{"compound": "orthorhombic ordered TaSi0.5Ge0.5", "space_group": "Immm, orthorhombic", "method": "r2SCAN+rVV10", "electronic density of states near the Fermi level (within about 0.2 eV) [states/eV per atom]": 0.437, "avg. Fermi velocity v_F [10⁵ m/s]": 7.218}